Simulation summary

At the HSE06 on r²SCAN geometries level, an H atom (of a hydroxyl; nearest O at 0.976 and 2.15 Å; its O has Ga at 1.94 Å (which has 4 O), In at 2.29 Å (5 O), In at 2.59 Å (6 O)) at an O vacancy holding two H (charge +2; as one H on metal and a hydroxyl; the missing O was bonded to 2 In, 1 Ga and 1 Zn; nearest metals Ga at 1.9 Å, Zn at 2.1 Å, In at 2.3 Å, In at 2.5 Å and Zn at 3.3 Å) in melt-quenched amorphous InGaZnO4 (quench rate 3 K/ps) (remark: such values missed their lab check, which had only other elements; a learned potential made the glass) shows a C_Q (e²qQ/h) of ²H of 0.266 MHz and an asymmetry ηQ of the quadrupole coupling tensor of 0.06.